GeO3Sn in R-3
functional: DFT-HSE06
calculated minimum vertical gap between the valence and conduction bands: 3.26 eV
calculated SOC-corrected band gap: 2.79 eV
calculated SOC-corrected minimum direct gap: 3.24 eV

AsBa2CdP in Cmc2_1
functional: DFT-HSE06
calculated minimum vertical gap between the valence and conduction bands: 1.29 eV
calculated SOC-corrected band gap: 1.27 eV

Cs3Pu2Cl7 in I4/mmm
functional: DFT-HSE06
calculated minimum vertical gap between the valence and conduction bands: 1.00 eV

Na6O5Zr in I4mm
functional: DFT-HSE06
calculated minimum vertical gap between the valence and conduction bands: 4.12 eV
calculated SOC-corrected band gap: 4.12 eV

CrMn2O4 in C2/c
functional: GW (G₀W₀@r²SCAN)
calculated minimum vertical gap between the valence and conduction bands: 2.11 eV
calculated SOC-corrected band gap: 2.04 eV
Z_VBM: 0.69
QP renormalization factor Z_CBM: 0.68

norsethite barium magnesium carbonate in R-3c
functional: DFT-HSE06
calculated minimum vertical gap between the valence and conduction bands: 6.28 eV
calculated SOC-corrected band gap: 6.29 eV

CoFeCm2O6 in P21/c
functional: r²SCAN+U
calculated minimum vertical gap between the valence and conduction bands: 1.72 eV
calculated SOC-corrected band gap: 1.24 eV

Co2Li5Ni3O10 in P-1
functional: DFT-HSE06
calculated minimum vertical gap between the valence and conduction bands: 1.45 eV

CsCuSe3Ti in P2_1/m
functional: DFT-HSE06
calculated minimum vertical gap between the valence and conduction bands: 0.82 eV
calculated SOC-corrected band gap: 0.69 eV
calculated SOC-corrected minimum direct gap: 0.79 eV

Br2Rh2SSe in Cm
functional: DFT-HSE06
calculated minimum vertical gap between the valence and conduction bands: 1.83 eV
calculated SOC-corrected band gap: 1.76 eV

C14H12Ag2N8S2 in Aea2
functional: DFT-HSE06
calculated minimum vertical gap between the valence and conduction bands: 2.55 eV
calculated SOC-corrected band gap: 2.54 eV

CsO3PuRb in C2/c
functional: DFT-r2SCAN
calculated minimum vertical gap between the valence and conduction bands: 1.10 eV
calculated SOC-corrected band gap: 1.01 eV